formula	symmetry	case	functional	remark	result
SiBr$_{3}$Cl* → SiBr$_{3}$* + Cl* on Si-terminated HfSi(210) (b < c < a)	-	-	optB88-vdW//rev-vdW-DF2	the same calculation in rev-vdW-DF2 missed its lab check; the path may rise further; only an estimate, as no saddle converged; further bonds break past the saddle	activation barrier from the adsorbed reactant 0.00 eV; energy of the transition state relative to the gas-phase reactant -0.96 eV
β-Si3N4	P63/m	C on Si's site next to C on Si's site, net spin 1 μB at charge +1 and 0 μB at charge 0, in a metastable form at charge +1	r2SCAN	the pair isn't bound at some charges; from an extrapolated curve; such barriers missed their lab check, and real ones can be far lower	classical capture barrier from the configuration-coordinate curves (hole capture at charge 0) 0.09 eV; Marcus capture barrier (hole capture at charge 0) 0.10 eV
first-order saddle point on the gas-phase protolysis pathway from W(OH)Cl₅ + H₂O to W(OH)₂Cl₄ + HCl	-	singlet PES	ωB97X-D3(BJ)	-	H-Cl distance (forming bond) 1.43 Å; H-Cl Mayer bond order (forming bond) 0.66
amorphous 2:3:1 indium-gallium-zinc oxide	-	O atom (bonded to 2 In, 1 Ga and 1 Zn; 3.28 Å from the defect) at an O vacancy holding two H (charge +2; as one H on metal and a hydroxyl; the missing O was bonded to 1 In, 2 Ga and 1 Zn; nearest metals Ga at 1.8 Å, Ga at 2.3 Å, In at 2.4 Å, Zn at 2.8 Å and Ga at 3.4 Å)	HSE06 on r2SCAN geometries	such values missed their lab check; a learned potential made the glass	quadrupole coupling C_Q of ¹⁷O 3.04 MHz
second transition state in the aqueous oxidation of the Si-Ge bond of SiH(GeH3)(OH)-GeH3 (a cluster model of SiGe) by H2O2 with F⁻	-	3 further explicit waters, etchant at 1 mol/L, its parts already together, multistep oxidation; at this point: Ge-O forms, Si-Ge breaks, O-O breaks and 2 H transfers	ωB97M-V/SMD//B3LYP-D4	-	Si-Ge Wiberg bond order (bond to the leaving group) 0.64; intrinsic atomic orbital charge on the central Si 0.97 e; intrinsic atomic orbital charge on the leaving Ge 0.08 e
amorphous InGaZnO$_{4}$ surface model (OH coverage = 6.9 nm⁻²)	-	band of the Zr-O stretch of OH bonded to In and Zr (one mode per cell) at the reacting site before the step O-ZrCl3* + H2O → O-ZrCl2(OH)* + HCl (earlier: ZrCl4 binds at O-H and loses Cl as HCl), 1.2 nm² surface cell	rev-vdW-DF2	not checked against measurements; one small patch, and a learned potential made the glass; other bonds also changed, which the equation doesn't show; less sure, as it couples to atoms that were held	infrared intensity (per cell, field normal to the surface) 4.5 km/mol
reaction CH$_{2}$C(O)CHCC* + O* → CHC(O)CHCC* + OH* on the Rh(100) surface	-	-	RPBE//rev-vdW-DF2	not checked against measurements	reaction energy (each species adsorbed separately) 0.27 eV
Zn_4 cluster on α-cristobalite SiO$_{2}$(101) with 4.9 single silanols per nm²	-	most stable structure located, not reacted with the substrate	rev-vdW-DF2	the same calculation in r2SCAN+rVV10 missed its lab check	binding energy per atom against isolated adatoms (positive if bound) 0.13 eV; energy to detach one atom as an isolated adatom 0.36 eV; energy per atom relative to the bulk metal 0.85 eV; binding energy per atom against free atoms (positive if bound) 0.25 eV; energy to split into adsorbed clusters of 2 and 2 atoms 0.44 eV
the gas-phase silylation Cu(acac)2 + SiH2Cl2 → Cu(SiHCl2)(acac) + Hacac	-	Hacac: acetylacetone (enol), acac: acetylacetonate	ωB97X-D3(BJ)	-	reaction entropy at 298 K and 1 bar 41.4 J/(mol K); zero-point contribution to the reaction enthalpy 5.1 kJ/mol
α-quartz GeO2	P3121	Al on Ge's site next to Y on Ge's site, charge -1, spin 1/2, about C1 symmetry, nucleus: O with 1 Ge at 1.71 Å and 1 Al at 1.72 Å, 2.62 Å from the atom with the most spin	r2SCAN on HSE06 geometries	-	quadrupole coupling eQVzz/h of ¹⁷O -5.14 MHz; net spin on the atom (in its Voronoi cell) 0.087 electrons
reaction NiCp(NO)* → Ni(Cp)* + NO* on Ni/Si-terminated NiSi(111) precovered with 2.6 H per nm²	-	supercell area of 1.16 nm²	r2SCAN+rVV10//rev-vdW-DF2	the same calculation in rev-vdW-DF2 missed its lab check on clean surfaces' barriers; the layer rearranges into a higher form than its reference, and a lower one may exist	activation barrier from the adsorbed reactant 0.42 eV; energy of the transition state relative to the gas-phase reactant -2.42 eV; energy of the transition state less that on the clean surface, both relative to the gas 0.48 eV
rutile (TiO$_{2}$)	-	Mo$_\text{Ti}$ center, M$_{tot}$ = 2 μ_B at q = 0, M$_{tot}$ = 3 μ_B at q = -1, metastable state at q = 0	HSE06	depends on the cell's size; such values missed their lab check	relaxation energy (charge 0, from the geometry of charge -1) 0.75 eV; Huang Rhys factor (charge 0, from the geometry of charge -1) 20; effective phonon energy (charge 0, along the 0/-1 configuration coordinate) 28 meV; relaxation energy (charge -1, from the geometry of charge 0) 0.67 eV; Huang Rhys factor (charge -1, from the geometry of charge 0) 19; effective phonon energy (charge -1, along the 0/-1 configuration coordinate) 26 meV
alpha-W	-	V$_\text{W}$-Zr$_\text{W}$ complex, at the energy minimum of the migration path	r2SCAN	the same calculation in PBEsol missed its lab check	relaxation volume -0.9 Å³
CaNiIn$_{4}$	Cmcm	-	LAK	not checked against measurements	Fermi surface area summed over both spins 18.7 Å⁻²; mean Fermi velocity 8.88 ×10⁵ m/s; density of states at the Fermi level 0.314 states/(eV atom)
HF adsorbed on Si-terminated IrSi(011) (axes b < a < c) precovered with 10.2 F per nm²	-	supercell area of 1.57 nm²	rev-vdW-DF2	the surface itself rearranges; the layer rearranges into a lower form than its reference; an adsorbed state may be short-lived; the layer has a lower arrangement that the search missed; the search may have missed a lower arrangement of the layer; may include a further rebuilding of the surface	F-H bond length within the adsorbate 0.95 Å
single layer of WS$_{2}$	-	one impact of a neutral 15 eV Ar atom, θ = 0°, impact parameters 0.49 Å to the topmost S and 1.42 Å to W 1.6 Å below the top, T = 0 K, depth z positive into the slab from the highest host atom, z < 0 above it	r2SCAN molecular dynamics	one trajectory, not a mean	kinetic energy of the slab (at 69 fs) 6.57 eV; kinetic energy of the slab (at 83.9 fs) 3.96 eV; kinetic energy of the slab (at 96.5 fs) 2.79 eV; kinetic energy of the slab (at 108.7 fs) 2.86 eV; kinetic energy of the slab (at 120.9 fs) 3.43 eV; kinetic energy of the slab (at 162.6 fs) 6.27 eV
Al$_{7}$BN$_{8}$	Cm	Co$_\text{Al}$ center, at the 4b lattice site of an ordered alloy, with 4 nitrogen neighbours averaging 1.90 Å from the site, atoms exchanged with the pure elemental phases	r2SCAN with HSE06 band edges	not checked against measurements	formation energy with Fermi level in mid gap 4.20 eV; most stable charge with Fermi level in mid gap -1 e
reaction Al(C2H5)3* → Al(C2H5)2* + C2H5* on Al-terminated γ-TiAl(110) precovered with 7.3 Br per nm²	-	supercell area of 1.37 nm²	harmonic transition-state theory on RPBE//rev-vdW-DF2	the layer has a lower arrangement that the search missed; the saddle has no imaginary mode on a rigid slab; the surface itself rearranges; may include a further rebuilding of the surface; any barrier to entering the layer is left out; the saddle is mainly another motion than the bond's breaking; may be too fast, as any rise to the separated fragments isn't counted	log10 of the reaction probability per collision from the gas (300 °C, if the layer doesn't block it) -10.8
Mo	Im$\bar{3}$m	randomly distributed substitutional Pd on Mo sites, N$_{defects}$/N$_{sites}$ = 12.0/100	r2SCAN on PBEsol geometries	-	density of states at the Fermi level 0.70 states/(eV atom)
three-step Ni(Me-AMD)2/AlI$_{3}$/H$_{2}$ thermal ALD process for Ni$_{2}$Al$_{3}$ on Al-terminated Ni$_{2}$Al$_{3}$(10$\bar{1}$1)	-	doses: 10 Pa for 2 s then 100 Pa for 10 s then 100 Pa for 10 s, with 5 s purges, Me-amd: N,N'-dimethylacetamidinate	a mean-field microkinetic model on optB88-vdW//rev-vdW-DF2 (worse than guessing on published processes)	this model missed its lab check; growth from the precursor alone may be false; the precursor already loosens a ligand as it lands; the model has no sink for the precursor's carbon, so any that stays limits growth; saturation is unsure, as dense layers rebuild the surface; self-limited growth, off the film's composition, with solid AlN favoured; not yet steady	net Al growth per cycle (400 °C) 0.18 atoms/nm²; net Ni growth per cycle (400 °C) 0.28 atoms/nm²
amorphous ternary oxide containing gallium and zinc in a mole ratio of 1 to 1	-	Ga atom (with a share of the trapped electrons; neighbours O at 1.85, 1.92 and 1.94 Å; nearest metal Zn at 2.43 Å; 1.47 Å from the defect) at an O vacancy with one H 2.8 Å away (charge -1; as H on metal; the missing O was bonded to 2 Ga and 1 Zn; the metals nearest to the vacant site are Ga at 1.5 Å, Zn at 1.9 Å, Ga at 2.1 Å, Zn at 3.3 Å and Ga at 3.4 Å)	LAK ΔSCF on r2SCAN geometries	not checked against measurements; a learned potential made the glass; metals trap two of the electrons; without the cell's charged background, about 0.2 eV higher per unit of positive charge	core-level Ga 2p binding-energy shift (relative to its element's mean in the defect-free film) -0.66 eV
amorphous GeSe2	-	one HCl molecule, at one cell's bottleneck, centred 2.19 Å from the nearest atom of the undisturbed glass, closest contact H to Se 2.04 Å, at the transition state	r2SCAN+rVV10	a learned potential made the glass	Bader charge of the molecule -0.11 e; bond length in the molecule 1.334 Å; largest displacement of an atom of the glass 1.35 Å; strain energy of the glass 0.54 eV
amorphous 4:1:1 indium-gallium-zinc oxide	-	O atom (bonded to 2 In and 2 Zn; 3.41 Å from the defect) at an O vacancy with one H 4.2 Å away (charge -1; as H on metal; the missing O was bonded to 1 In and 2 Ga; the metals nearest to the vacant site are Zn at 1.7 Å, In at 1.8 Å, In at 2.3 Å, In at 2.4 Å and Ga at 3.5 Å)	LAK on r2SCAN geometries	such values missed their lab check; a learned potential made the glass; metals trap two of the electrons, and in HSE06 such forms are almost never as stable as charge +1	quadrupole coupling C_Q of ¹⁷O 2.49 MHz
monoclinic HfO2	P21/c	Ba on Hf's site next to a vacancy of O, charge -1, spin 1/2, on the O site with 3 Hf at a mean 2.08 Å, about C1 symmetry, nucleus: Hf with 6 O at 1.99 to 2.24 Å, 3.59 Å from the atom with the most spin	DD-PBE0 on HSE06 geometries	hardly checked against measurements for such a metal; the orbital term is left out, and may be large; the isotropic part lacks core polarization	isotropic ¹⁷⁷Hf hyperfine coupling a 129 MHz; axial ¹⁷⁷Hf hyperfine coupling b (A∥ = a + 2b) 12.1 MHz